r²SCAN gives the 197Au Mössbauer effect in Rh2AuIn2 [P4/mbm] a quadrupolar splitting for Au of 1.70 mm/s, an electric field gradient V_zz at Au of 16.0 ×10²¹ V/m² and a gold electric field gradient (EFG) asymmetry parameter of 0.00.
r²SCAN with HSE06 band edges gives antisite Ti on the Mg sublattice (Ti_Mg) in tetragonal Mg2TiO4 (4a site, fractional coordinates 0, 0.25, 0, growth limit where the defect forms most readily) a defect formation energy ΔH_D,q (q = 0, E_F = E_V) of 0.09 eV.
r²SCAN + SOC predicts that HfTe5 [Cmcm] (remark: The undoped crystal's own electrons and holes change the coefficient by 10 μV/K or more up to 10¹⁹ per cm³ at 300 K, up to 10²⁰ at 600 K and up to 10²⁰ at 900 K, and the second set's often at heavier doping and lower temperature too. Those values, of which some even have their sign reversed, hang on the overlap, and on giving electrons and holes the same relaxation time. r2SCAN can close a real gap. HSE06 gives these bands a gap of 0.06 eV) has a ratio of a-axis electrical conductivity to relaxation time at 300 K without doping of 5.0 ×10¹⁸ per Ω m s, a ratio of a-axis electrical conductivity to relaxation time at 600 K without doping of 18 ×10¹⁸ per Ω m s, a ratio of a-axis electrical conductivity to relaxation time at 900 K without doping of 38 ×10¹⁸ per Ω m s, an undoped conductivity σ along lattice vector b divided by scattering time τ at 600 K of 0.22 ×10¹⁸ per Ω m s and an undoped conductivity σ along lattice vector b divided by scattering time τ at 900 K of 0.44 ×10¹⁸ per Ω m s.
r²SCAN gives ThFe2Si2 [I4/mmm] (remark: With all its spins parallel, the crystal lies 43 meV per spin above this order in r2SCAN, which is far less than in the model. So its spins don't follow the model, and none of these values can be relied on) a lowest magnon velocity of 38 km s⁻¹.